{"formula": "the reaction MoO2(NH)* → MoO(OH)N* on Mo/N-terminated β-Mo2N(001)", "xc": "optB88-vdW//rev-vdW-DF2", "remark": "the same calculation in rev-vdW-DF2 missed its lab check", "forward activation barrier from the adsorbed reactant [eV]": 1.81}
{"formula": "θ-Al2O3", "sg": "C2/m", "case": "F on O's site next to N on O's site, in its lowest form at each charge", "xc": "r²SCAN", "remark": "the supercell may bias an open shell's anisotropy; not checked against measurements", "lowest eigenvalue of the elastic dipole tensor in charge state +1, with the Fermi level at the VBM (positive for lattice expansion) [eV]": 2.0, "elastic dipole tensor, middle principal component, q = +1, EF at VBM, positive if the defect expands the lattice [eV]": 4.8, "maximum principal elastic dipole, charge +1, EF − E_VBM = 0 (positive for expansion) [eV]": 8.1}
{"formula": "gas-phase reaction InMe2(nBu) → InMe2 + nBu", "xc": "a collision-limit estimate on PBE0-D3(BJ)", "remark": "not checked against measurements", "maximum possible log10 k∞ at 200 °C, k∞ in s⁻¹": -6.6, "maximum possible log10 k∞ at 300 °C, k∞ in s⁻¹": -2.0, "maximum possible log10 k∞ at 400 °C, k∞ in s⁻¹": 1.2}
{"formula": "B2 RuAl", "case": "Al-site Mn", "xc": "RPBE", "remark": "not checked against measurements", "defect relaxation volume [Å^3]": -0.8, "on-site magnetic moment of the solute [μB]": 2.6, "change in total magnetic moment due to the defect [μB]": 2.2, "strain derivative of the formation energy under tensile biaxial strain in the (001) plane [meV/%]": 10, "dE_f/dε (uniaxial stress ∥ [100], tensile ε > 0) [meV/%]": 4}